{"formula": "Sc4AuZn3", "sg": "P4/mmm, No. 123", "xc": "DFT (PBEsol)", "C33 [GPa]": 128.6, "C44 [GPa]": 69.94, "Voigt-Reuss-Hill Poisson ratio ν_VRH": 0.271, "longitudinal wave speed cL in a polycrystal [km/s]": 4.912, "transverse sound velocity vt of the polycrystalline aggregate [km/s]": 2.754, "θD from elastic constants [K]": 347.1}
{"formula": "CuScSe2", "sg": "I-42d, No. 122", "xc": "SG4", "C33 [GPa]": 78.38, "C44 [GPa]": 4.45, "Voigt-Reuss-Hill Poisson ratio ν_VRH": 0.460, "longitudinal wave speed cL in a polycrystal [km/s]": 3.931, "transverse sound velocity vt of the polycrystalline aggregate [km/s]": 1.070, "θD from elastic constants [K]": 126.8}
{"formula": "ordered In0.6Al0.4As", "sg": "I-4m2, No. 119", "xc": "DFT (r2SCAN)", "C33 [GPa]": 94.63, "C44 [GPa]": 44.32, "Voigt-Reuss-Hill Poisson ratio ν_VRH": 0.275, "HV (empirical estimate) [GPa]": 5.190, "longitudinal wave speed cL in a polycrystal [km/s]": 4.743, "transverse sound velocity vt of the polycrystalline aggregate [km/s]": 2.643}
{"formula": "La2NiZnC", "sg": "P4/mmm, No. 123", "xc": "DFT (PBEsol)", "C33 [GPa]": 234.4, "C44 [GPa]": 33.03, "intraband plasma frequency ωp (isotropic average) [eV]": 4.235, "ωp (basal plane) [eV]": 3.654, "intraband plasma frequency ωp (E ∥ c) [eV]": 5.205, "mean ρ0 × λ over crystal directions [10⁻¹⁶ Ω m²]": 12.77}
{"formula": "BaSc2O2", "sg": "I4/mmm, No. 139", "xc": "HISS", "C33 [GPa]": 63.55, "C44 [GPa]": 12.98, "Voigt-Reuss-Hill Poisson ratio ν_VRH": 0.247, "longitudinal wave speed cL in a polycrystal [km/s]": 4.767, "transverse sound velocity vt of the polycrystalline aggregate [km/s]": 2.763, "θD from elastic constants [K]": 314.6}
{"formula": "MgLaCo2P2", "sg": "P-3m1, No. 164", "xc": "HSEsol", "C33 [GPa]": 242.8, "C44 [GPa]": 86.01, "Voigt-Reuss-Hill Poisson ratio ν_VRH": 0.255, "longitudinal wave speed cL in a polycrystal [km/s]": 6.206, "transverse sound velocity vt of the polycrystalline aggregate [km/s]": 3.561, "θD from elastic constants [K]": 477.1}
{"formula": "Cs3RbN6Cl2", "sg": "P4", "xc": "DFT (PBEsol)", "C33 [GPa]": 33.09, "C44 [GPa]": 4.76, "Voigt-Reuss-Hill Poisson ratio ν_VRH": 0.307, "longitudinal wave speed cL in a polycrystal [km/s]": 2.773, "transverse sound velocity vt of the polycrystalline aggregate [km/s]": 1.464, "θD from elastic constants [K]": 167.7}
{"formula": "Ir3Ge", "sg": "I4/mcm, No. 140", "xc": "hybrid DFT (HSE06)", "C33 [GPa]": 538.6, "C44 [GPa]": 128.1, "ω_max(Γ) of the simulation cell [1/cm]": 294.3, "Voigt-Reuss-Hill Poisson ratio ν_VRH": 0.312, "longitudinal wave speed cL in a polycrystal [km/s]": 5.147, "transverse sound velocity vt of the polycrystalline aggregate [km/s]": 2.688}